| compound | space group | system | theory | remark | result |
|---|---|---|---|---|---|
| perovskite SrTiO3 | - | (110) film at +1% biaxial strain, space group Cc, pseudocubic axes a ≤ b, single domain at 0 K and fixed strain | LDA | the same calculation in r2SCAN+rVV10 missed its lab check; the cell is polar, so this may be a frozen ferroelectric's response; omits the quantum motion that keeps real SrTiO3 non-polar | orientationally averaged static dielectric constant 510; static dielectric constant perpendicular to the film 417; static dielectric constant ε0 in the a direction 600; εb(0) 600; static dielectric constant along c 331 |
| gas-phase dissociation SiPhCl2 → SiPhCl + Cl | - | - | PBE0-D3(BJ)//ωB97X-D3(BJ) | not checked against measurements | bond dissociation energy (BDE) at 0 K 3.41 eV |
| rearranged form of amorphous SiO2 with OH, then modified (added HF: 0.7 per nm²) | - | recoil ejection of F from the surface, primary knock-on atom F, 1.47 Å deeper than the outermost atom, 1 F–Si bond to the slab, directed along the normal toward vacuum, 1.45 nm² cell, 0 K | HSE06 on r2SCAN geometries | not checked against measurements; a learned potential made the glass | unrelaxed binding energy of F (cost of removal as a neutral atom, all atoms fixed) 6.97 eV |
| two-atom system of uncharged Cr and Pd in free space | - | lowest potential curve found, separated-atom asymptote set to zero | scalar-relativistic CCSD(T) | not checked against measurements | pair potential V(r) at r = 0.3 Å 7273.4 eV; pair potential V(r) at r = 0.35 Å 4881.8 eV; pair potential V(r) at r = 0.4 Å 3406.7 eV; pair potential V(r) at r = 0.45 Å 2444.1 eV; pair potential V(r) at r = 0.5 Å 1801.0 eV; pair potential V(r) at r = 0.6 Å 1002.5 eV |
| bulk solid In2O3 | Ia-3 | etch reaction 1/2 In2O3(s) + 3 HCl(g) + 2 THF(g) → InCl3(THF)2(g) + 1.5 H2O(g) | HSE06-D3(BJ)//r2SCAN+rVV10 | only r2SCAN+rVV10 has a lab check's verdict | total reaction energy per atom removed -2.11 eV |
| surface reaction Al(CH3)2Cl* + TiF4* → Al(CH3)2ClF* + TiF3* on the Al-terminated γ-TiAl(110) surface | - | - | r2SCAN+rVV10//rev-vdW-DF2 | this method puts whole depositions too far uphill; the energy of spin polarization is rev-vdW-DF2's; the slab's lower magnetic state isn't used | reaction energy with each species adsorbed separately 0.65 eV |
| hydroxylated monoclinic ZrO2(-111), with 2.3 terminal OH, 2.3 bridging OH and 2.3 H2O per nm² | - | reaction O-H* + GaMe3 → O-GaMe2* + CH4 (first ligand exchange), 1.33 nm² supercell | HSE06-D3(BJ)//r2SCAN+rVV10 | r2SCAN+rVV10 missed its lab check on barriers | ETS − E(separated reactants) -0.39 eV; Eb,rev referenced to the adsorbed products 2.01 eV |
| dissociative electron ionisation of an isolated RuF2(CO) molecule into RuF2⁺, neutral CO and 2 outgoing electrons | - | - | B2GP-PLYP-D3(BJ)//ωB97X-D3(BJ) | not checked against measurements | Eth (thermochemical, 0 K) 11.45 eV |